First-principles data

r2SCAN+rVV10 on rev-vdW-DF2 geometries gives an ordered monolayer of the phosphonic acid C8H19O3P (R-PO(OH)2 → RPO3* + H2, R = octyl) on bare (110)-oriented RuAl surface (3.19 molecules per square nanometre, with 2 in the computational cell) (remark: not checked against measurements; r2SCAN+rVV10's magnetism here may be an artefact; the molecules pull a cation off the surface, and may etch it) a monolayer formation energy per molecule from the uncoated substrate and the vapor (negative values favorable) of -3.22 eV.
optB88-vdW on rev-vdW-DF2 geometries gives an ordered monolayer of C6H6O (R-OH → RO* + H*, R = phenyl, H* on a surface anion) on pristine m-WO3(001) (3.69 molecules per square nanometre, with 2 in the computational cell) (remark: not checked against measurements; protons moved, so the layer isn't quite the equation's product) a monolayer formation energy per molecule from the uncoated substrate and the vapor (negative values favorable) of -1.51 eV.